First-principles data

MS-PBEl predicts that SnVS3Se [#156] has a magnetization M of 0.17 μ_B/atom.

PBEsol gives TiMo3 [#225] a density of states within about 0.2 eV of the Fermi energy of 0.778 states/eV per atom, an avg. Fermi velocity v_F of 5.731 10⁵ m/s, an orientationally averaged unscreened plasma frequency of 7.523 eV, a direction-averaged ρλ of 6.555 10⁻¹⁶ Ω m² and an energy relative to the Immm phase of 23.76 meV/atom.